Calculated properties

## SrSn₂P₂ in R3̄m
DFT-HSE06 results
net magnetization: 0.0 μB/atom

## Y2BC in C2/m, (20-1) surface
r2SCAN+rVV10 results
vacuum work function: 3.6 eV

## CsTa3O8 in R-3m
DFT-HSE06 results
calculated minimum direct band gap: 4.54 eV
calculated band gap with SOC: 4.46 eV
ρ: 7.17 g/cm3
energy relative to competing phases: 51 meV/atom

## Ir₂OsTe₆ in Pnma
DFT-r2SCAN results
ΔHf: -0.3 eV per atom

## zinc blende ZnSe
DFT-HSE06 results
remark: or more
smallest HSE06-calculated vertical energy difference between the electron band and the next band near the CB edge: 3 eV

## La₇Bi₄I₄ in I4/mmm
a learned potential, on a structure that the potential relaxed and DFT didn't results
V_MLIP (MLIP-relaxed geometry, not DFT-relaxed): 35.75 A^3/atom
energy of formation ΔEf from a machine-learned interatomic potential at the geometry optimized with that potential rather than DFT: -1.222 eV per atom
ΔE_MLIP vs. competing phases (MLIP-relaxed, not DFT-relaxed): 114 meV/atom

## V₂BeSi₃(1 1 0) in C222₁
DFT-r2SCAN results
surface energy: 2.2 J m-2

## Li2BaGaAlO2N2 in P2/m
DFT (LDA) results
cell volume per atom: 12 A^3/atom

## Sm₂BeO₄ in Pna2₁
DFT-PBEsol results
remark: 4f moments left out
net magnetization: 0.0 μB/atom

## CrTiNbO₆(1 1 0) in P4̄2₁m
r2SCAN+U results
surface energy: 0.9 J m-2

## K₃FeO₄ in P2₁2₁2₁
r2SCAN+U results
calculated minimum direct band gap: 0.86 eV

## GaAlS₃ in Cc
DFT-r2SCAN results
shear modulus of elasticity: 27 GPa
E-modulus: 65 GPa